DFT results

Q: What does DFT-r2SCAN give for Y4ScSe5 in I4/m, tetragonal?
A: The heat of formation is -1.96 eV/atom.

Task: estimate the DFT-r2SCAN result for MnRh5 in Cmmm, orthorhombic.
Answer: net magnetization 0.28 T and P(E_F) 25 %